GeO8SSe (No. 8) was studied in r2SCAN+rVV10, where its ΔE_mix vs. C2/m GeS2O8 and C2/m GeSe2O8 equals 2.589 meV per atom.